Q: What does TM give for Ag7Cu (Fm-3m)?
A: The density of states within about 0.4 eV of the Fermi level is 0.280 states/eV per atom.

Task: estimate the HSE03 result for a P_{N} center (next to 3 Hf and 3 Sc) in Hf3Sc5N8 (R-3m) (1 in 16).
Answer: density of states within about 0.4 eV of the Fermi level 0.172 states/eV per atom

Q: What does GGA-PBEsol give for Pt3TaTi2 (Imma)?
A: The density of states within about 0.4 eV of the Fermi level is 0.814 states/eV per atom.

Q: What does SCAN give for As substituting for Sn in IrSn2 (Fm-3m) (1 in 16)?
A: The density of states within about 0.4 eV of the Fermi level is 0.402 states/eV per atom.

Q: What does r²SCAN give for ordered Ir2Mg0.5Zn0.5Al (I4/mmm)?
A: The density of states within about 0.4 eV of the Fermi level is 0.320 states/eV per atom, the shear modulus (Hill average) is 121.4 GPa, the Young's modulus (Hill average) is 308.2 GPa, the energy of mixing from Ir2ZnAl and Ir2MgAl in the P4/mmm structure is -4.964 meV/atom, the Poisson's ratio (Hill average) is 0.269 and the longitudinal speed of sound in a polycrystal is 5.275 km/s.

Q: What does r2SCAN+rVV10 give for Zn substituting for Cu in TiIr2Cu (P4/mmm) (1 in 8)?
A: The density of states within about 0.4 eV of the Fermi level is 0.664 states/eV per atom.

Q: What does r²SCAN give for a Ni_{Ge} center in A15 Mo3Ge (25% Ni)?
A: The density of states within about 0.4 eV of the Fermi level is 0.558 states/eV per atom.

Q: What does GGA-PBEsol give for AuCuNiPt3Co2 (P-1)?
A: The density of states within about 0.4 eV of the Fermi level is 0.937 states/eV per atom, the spin polarisation near the Fermi level is -51.90 %, the largest spin moment on one atom is 1.916 μB and the energy of mixing from Co2Pt3NiCu2 and Co2Pt3NiAu2 in the C2/m structure is -1.159 meV/atom.